Computed values

Within r²SCAN-L, tetragonal La2Pt3AgSn4 (space group P-4m2, no. 115) is found to have a density of states within about 0.4 eV of the Fermi level of 0.460 states/eV per atom.
Substitutional Ba on the Sr site (Ba_{Sr}) in monoclinic Sr2Ca2Au (space group C2/m, no. 12) (1 in every 12 substituted) was studied in r²SCAN (remark: doubtful: the cells may differ in a second way, such as a distortion that only some of them made, so their differences needn't come from the stated change), where its density of states within about 0.4 eV of the Fermi level equals 0.984 states/eV per atom.
Within HSE, monoclinic Ba3Mg2In7 (space group C2/m, no. 12) is found to have a density of states within about 0.4 eV of the Fermi level of 0.401 states/eV per atom.
Within DFT-LDA, substitutional Bi on the Sc site (Bi_{Sc}) in hexagonal ScTe (space group P63/mmc, no. 194) (1 in every 16 substituted) is found to have a density of states within about 0.4 eV of the Fermi level of 0.718 states/eV per atom.
Within r²SCAN, the neutral Bi self-interstitial (Bi_{i}) in cubic Y4Bi3 (space group I-43d, no. 220) (calculated in a cell of 28 atoms) is found to have a density of states within about 0.4 eV of the Fermi level of 0.766 states/eV per atom.
trigonal Ti4CuAl3 (space group P3m1, no. 156) was studied in r²SCAN, where its density of states within about 0.4 eV of the Fermi level equals 0.811 states/eV per atom.
Within r²SCAN-L, tetragonal Ni2InO4 (space group I41/amd, no. 141) is found to have a density of states within about 0.4 eV of the Fermi level of 0.372 states/eV per atom, a spin polarisation near the Fermi level of 99.49 % and a largest spin moment on one atom of 1.232 μB.
Neutral antisite Se on the Sb sublattice (Se_{Sb}) (site 2 of 2) in orthorhombic Sc5Sb4Se (space group Immm, no. 71) (calculated in a cell of 30 atoms) was studied in r²SCAN+SOC, where its density of states within about 0.4 eV of the Fermi level equals 0.349 states/eV per atom.
Within HSEsol, substitutional Sn on the Al site (Sn_{Al}) (site 1 of 2) in orthorhombic MnGaAl (space group Amm2, no. 38) (1 in every 12 substituted) (remark: doubtful: the cells may be in different spin or electronic states, so their differences needn't come from the stated change) is found to have a density of states within about 0.4 eV of the Fermi level of 0.311 states/eV per atom, a spin polarisation near the Fermi level of -10.59 %, a net spin moment of the cell of 27.64 μB and a largest spin moment on one atom of 3.116 μB.
Substitutional In on the Ti site (In_{Ti}) in C54 TiSi2 (1 in every 12 substituted) was studied in HSE, where its density of states within about 0.4 eV of the Fermi level equals 0.273 states/eV per atom.
A neutral Ti vacancy defect (Va_{Ti}) in orthorhombic Ti2VGe6 (space group C222, no. 21) (calculated in a cell of 36 atoms) was studied in HSE, where its density of states within about 0.4 eV of the Fermi level equals 0.333 states/eV per atom.
Cd substituting for Ti in Ti3AlC (space group R-3m) (1 in 21) was studied in r²SCAN+SOC, where its density of states within about 0.4 eV of the Fermi level equals 0.639 states/eV per atom.
Within SOGGA, substitutional As on the Nb site (As_{Nb}) in Cr3Si-type Nb3Al (1 in every 24 substituted) is found to have a density of states within about 0.4 eV of the Fermi level of 1.047 states/eV per atom.
A neutral Cu-on-Ni antisite in NiCu3 (space group I4/mmm) (32-atom cell) was studied in HSE, where its density of states within about 0.4 eV of the Fermi level equals 0.273 states/eV per atom.
Within r²SCAN, substitutional Ti on the Ta site (Ti_{Ta}) in orthorhombic TaCoSi (space group Pnma, no. 62) (1 in every 8 substituted) is found to have a density of states within about 0.4 eV of the Fermi level of 0.443 states/eV per atom.
Substitutional Ag on the Pd site (Ag_{Pd}) (site 1 of 5) in tetragonal Pd12CuIn3 (space group P4/mmm, no. 123) (1 in every 24 substituted) was studied in r²SCAN, where its density of states within about 0.4 eV of the Fermi level equals 0.693 states/eV per atom.